Calculated properties

ωB97M-V//ωB97X-D3(BJ) gives the gas-phase dissociation NEtMe2⁺ → CH3N(CH2)CH2CH3⁺ + H (parent molecule: ethyldimethylamine) (remark: not checked against measurements) a dissociation energy at 0 K of 1.66 eV.

r2SCAN+rVV10 predicts that a Cl atom (bonded to Si of the surface) of the adsorbed product of the step Si-H* + MoCl5 → Si-Cl* + MoHCl4 on (2×1)-reconstructed Si(100) surface with each dimer atom capped by one H (areal coverage of 0.85 per square nanometer) (remark: the product may have lower forms) has a bond length Cl-Si (to the surface) of 2.08 Å and a height above the adsorbate-free surface's top heavy atom of 1.9 Å.

DD-PBE0 gives nitrogen substituting for oxygen in amorphous InGaZnO4 with a low density of 5.53 g/cm³ (O site with Ga–O = 1.87 Å and In–O = 2.11, 2.24, 2.42 Å before defect formation) (remark: a learned potential made the glass; not checked against measurements, and a related check on crystals missed; a single hole may be bound too weakly; one site in one model) a transition level below conduction band (0/-1) of 1.51 eV and a transition level above valence band (0/-1) of 2.00 eV.

r2SCAN+rVV10 predicts that polar orthorhombic (Pca21) Hf0.5Zr0.5O2 with Sn on 6.25% of the cation sites (stress-free, one quasi-random Hf15Zr15Sn2O64 cell) has a volume per cation site of 33.51 Å³ and a mean polar displacement of the anions from their fluorite sites of 0.281 Å.

RPBE//rev-vdW-DF2 gives CNH/CoSi2(111) (Si-terminated) (remark: the same calculation in rev-vdW-DF2 missed its lab check) a formation energy (against CH4(g), NH3(g) and H2(g)) of 2.58 eV.

RPBE//rev-vdW-DF2 gives D011 nickel trialuminide (remark: not checked against measurements) a harmonic free energy of formation at 200 °C of -0.382 eV/atom, a harmonic free energy of formation at 300 °C of -0.379 eV/atom and a harmonic free energy of formation at 400 °C of -0.376 eV/atom.

rev-vdW-DF2 gives CH3C(CH3)O* -> CH3CCH3* + O* on γ-TiAl(110) with Al termination (remark: not checked against measurements) a reaction energy (each species adsorbed separately) of -0.84 eV.

ωB97M-V//ωB97X-D3(BJ) predicts that the gas-phase ion-pair dissociation e⁻ + PO(OH) → P(OH)⁺ + O⁻ + e⁻ (remark: not checked against measurements) has a thermochemical threshold energy at 0 K of 14.02 eV.

HSE06-D3(BJ) on r2SCAN+rVV10 geometries predicts that a bilayer of α-In2Se3 (fourfold side down) on α-In2Se3 (fourfold side up) midway between AcBbA BcCaB and AcBbA CaAbC stacking (at 8 GPa vertical pressure, sites listed from the bottom up, capitals for anions) (remark: not checked against measurements; a layer's own planes slip at some shifts, so it may keep its form only by symmetry; the stacking is a saddle in r2SCAN+rVV10 once the layers' own planes may shear; sensitive to the layer spacing, which this method didn't relax) has an energy (enthalpy) relative to AcBbA BcCaB stacking of 111.39 meV per unit cell.

RPBE//rev-vdW-DF2 gives layer of N adatoms on the (211) surface of Ir (lateral cell area: 1.09 nm²) (remark: the surface itself rearranges) a mean formation energy per adsorbate (11.0 per nm², against N2(g)) of 0.62 eV, a mean formation energy per adsorbate (13.7 per nm², against N2(g)) of 0.92 eV, a mean formation energy per adsorbate (16.4 per nm², against N2(g)) of 1.17 eV and a mean formation energy per adsorbate (17.4 per nm², against N2(g)) of 1.25 eV.

CCSD(T)//ωB97X-D3(BJ) gives gaseous ZrCpCl2 (name: dichloro(cyclopentadienyl)zirconium) (remark: not checked against measurements) a vertical ionization energy of 6.99 eV, an adiabatic ionization energy of 6.93 eV and a vertical electron affinity of 0.76 eV.

PBEsol + Landauer transport predicts that the asymmetric 52.2° grain boundary (5 -11 3)/(-5 -9 7) (Σ31) in CsCl-type IrAl (remark: the same calculation in r2SCAN missed its lab check on pure metals' clean boundaries; may depend on the cell's size; a form of nearly equal energy has another resistance; may not be converged) has a specific resistance of 8.99 fΩ m², a mean electron reflection probability (incident from the (5 -11 3) grain) of 74.8 %, a mean electron reflection probability (incident from the (-5 -9 7) grain) of 74.3 % and a Landauer conductance per area of 0.08289 ×10¹⁵ S/m².

ωB97M-V//ωB97X-D3(BJ) predicts that the gas-phase dissociative electron attachment e⁻ + nBuOH → nBu⁻ + OH (parent molecule: 1-butanol) (remark: not checked against measurements) has a thermochemical threshold energy at 0 K of 4.00 eV.

transition-state theory on HSE06-D3(BJ)//r2SCAN+rVV10 predicts that the reaction O-H* + Ru(C6H6)(chd) → O-Ru(C6H6)(chd·H)* (Ru(C6H6)(chd) = (benzene)(1,3-cyclohexadiene)ruthenium) at a full inhibitor layer of (dimethylamino)trimethylsilane (bound by SiMe3(NMe2) + H* → SiC3H9* + C2H7N; 0.7 per nm²) on methylated amorphous SiO2 with 2.8 Si-CH3/nm² and 1.4 OH/nm² (model of SiOCH) (surface cell area 1.45 nm², p = 10 Pa) (remark: not checked against measurements; one patch of a glass that a learned potential made; the product can fall back, so it assumes a further step that takes 1 s; the slab may have a lower form; with estimated vibrations) has a log10 of the net rate per site in s⁻¹, ignoring competing reactions (150 °C) of -16.9, a log10 of the net rate per site in s⁻¹, ignoring competing reactions (250 °C) of -16.4 and a log10 of the net rate per site in s⁻¹, ignoring competing reactions (350 °C) of -16.3.

r²SCAN gives fluorine replacing nitrogen in gallium nitride (charge +2, C3v symmetry, atom: the defect's F, with 4 Ga as neighbours) a single-atom (Einstein) wavenumber (stiffest axis, with all other atoms held) of 233 cm-1, a single-atom (Einstein) wavenumber (middle axis, with all other atoms held) of 231 cm-1, a single-atom (Einstein) wavenumber (softest axis, with all other atoms held) of 226 cm-1 and a single-atom (Einstein) wavenumber (stiffest axis, with all other atoms held, 72-site cell, one k-point) of 235 cm-1.

a collision-limit estimate on ωB97M-V//PBE0-D3(BJ) predicts that the gas-phase reaction YCp2(NiPr2) → YCp2 + NiPr2 (remark: not checked against measurements) has a log10 of an upper bound on the high-pressure rate constant in s⁻¹ (200 °C) of -19.3, a log10 of an upper bound on the high-pressure rate constant in s⁻¹ (300 °C) of -12.3 and a log10 of an upper bound on the high-pressure rate constant in s⁻¹ (400 °C) of -7.4.

HSE06-D3(BJ)//r2SCAN+rVV10 predicts that the reaction Si2H6(g) → Si2H5* + H* (dissociative adsorption) at the two atoms of one dimer (bare Si and bare Si) on clean Si(001)-(2×1) with a subsurface Sn atom under the reaction site (lateral cell area of 2.36 nm²) (remark: not checked against measurements) has an adsorption energy before reaction (negative if bound) of -0.81 eV and a reaction energy (from the separated reactants to the product) of -2.59 eV.

PBE0-D3(BJ)//ωB97X-D3(BJ) predicts that the gas-phase ion-pair formation e⁻ + HfCl4(NHMe2) → HfCl4⁻ + HNMe2⁺ + e⁻ (remark: not checked against measurements) has a thermochemical threshold energy at 0 K of 8.01 eV.

ωB97M-V//ωB97X-D3(BJ) gives O⁺ fragment ion production via e⁻ + WO2F2 → WOF2 + O⁺ + 2e⁻ in the gas phase (remark: not checked against measurements) a thermochemical threshold energy at 0 K of 20.64 eV.

scalar-relativistic Hartree-Fock predicts that the Si + Y system (two neutral atoms in free space) (lowest-lying state found, measured from the free-atom dissociation limit) (remark: not checked against measurements) has an interaction energy (0.5 Å apart) of 1108.6 eV, an interaction energy (0.6 Å apart) of 623.3 eV, an interaction energy (0.7 Å apart) of 381.8 eV, an interaction energy (0.8 Å apart) of 251.1 eV, an interaction energy (0.9 Å apart) of 171.8 eV and an interaction energy (1 Å apart) of 117.5 eV.

harmonic transition-state theory on rev-vdW-DF2 gives the SiH4* + F* reaction yielding SiH3* + HF* on the Si-terminated (021) face of TiSi2 in the C49 structure (axis convention a < c < b) (remark: this method missed its lab check on barriers; a lower path, on which other bonds change too, may exist) a log10 of the forward rate constant in s⁻¹ (200 °C, per site at unit coverages) of -0.8, a log10 of the forward rate constant in s⁻¹ (300 °C, per site at unit coverages) of 1.6, a log10 of the forward rate constant in s⁻¹ (400 °C, per site at unit coverages) of 3.4 and a log10 of the backward rate constant in s⁻¹ (300 °C, per site at unit coverages) of 4.3.

r2SCAN on HSE06 geometries gives F on C's site next to interstitial O in 4H-SiC (P63mc) (4H polytype, charge 0, spin 1/2, on the quasi-cubic site of C, about Cs symmetry, nucleus: Si with 4 C at 1.89 to 1.91 Å, 3.15 Å from the atom with the most spin) (remark: probably depends on the cell's size) a net spin on the atom (in its Voronoi cell) of 0.017 electrons.

rev-vdW-DF2 gives the reaction Al(N(CH3)2)3Cl* → Al(N(CH3)2)2Cl* + N(CH3)2* on Al/Ni-terminated NiAl(110) a Al-N distance in the transition state (breaking bond) of 2.78 Å, a magnitude of the transition state's imaginary frequency (rigid slab) of 89 cm-1, a net Bader charge on the adsorbate in the transition state of -1.14 e and a zero-point correction to the forward barrier of -0.04 eV.

PBEsol + Boltzmann transport with a constant mean free path predicts that YRh2Si2 (I4/mmm) (r2SCAN lattice parameters and atomic positions) (remark: the same calculation in r2SCAN missed its lab check) has an ordinary weak-field Hall coefficient at 295 K (negative if electron-like) (field along a) of 4.25 ×10⁻¹⁰ m³/C, an ordinary weak-field Hall coefficient at 295 K (negative if electron-like) (field along c) of 0.812 ×10⁻¹⁰ m³/C and an ordinary weak-field Hall coefficient at 295 K (negative if electron-like) (averaged over directions) of 3.10 ×10⁻¹⁰ m³/C.